DFT results

## 4H-silicon carbide, P_Si–Hᵢ center, 4H polytype, charge +1, spin 1/2, on the hexagonal site of Si, about C3v symmetry, nucleus: C with 4 Si at 1.87 to 1.90 Å, 3.55 Å from the atom with the most spin, mean of 3 alike
PBEsol on HSE06 geometries results
remark: this charge is never the stable one
A_iso(¹³C): 6.21 MHz
b(¹³C) (where A∥ = a + 2b): 0.22 MHz
spin-up minus spin-down electron count in the atom's Voronoi cell: 0.001 electrons